compound	case	functional	remark	barrier height from the separately adsorbed reactants [eV]
the reaction CH2C(O)CHC(C)O* + O* → CH2C(O)CC(C)O* + OH* on Mo(321)	-	r2SCAN+rVV10//rev-vdW-DF2	the same calculation in rev-vdW-DF2 missed its lab check	1.75
reaction Ru(EtCp)(dmpd)* + O* → Ru(CH3C(CH)CHC(CH2)CH3)(EtCp)* + OH* on Ru(10-15)	dmpd: 2,4-dimethylpentadienyl	rev-vdW-DF2	this method missed its lab check; a lower minimum lies just before the saddle	0.16